DFT results

crystal & space group & method & total magnetic moment per atom [μB per atom] \\
\hline
TaIrAl$_{2}$ & Fm-3m, #225 & r²SCAN & 0.6 \\
olivine-type Na$_{2}$ZnCl$_{4}$ & - & r²SCAN+rVV10 & 0.0 \\
Y$_{3}$PS$_{3}$ & Pm-3m, #221 & r²SCAN & 0.0 \\
Au$_{3}$NbTe$_{4}$ & Fmm2, #42 & r²SCAN & 0.0 \\
TlSb(AsO$_{4}$)$_{2}$ & P-3, #147 & r²SCAN & 0.0 \\
cubic CuTi$_{2}$S$_{4}$ & - & r²SCAN & 0.1 \\
PdSiAs & P2$_{1}$3, #198 & r²SCAN+rVV10 & 0.0 \\
CuFeSe2 & I-42d & r²SCAN+rVV10 & 0.0 \\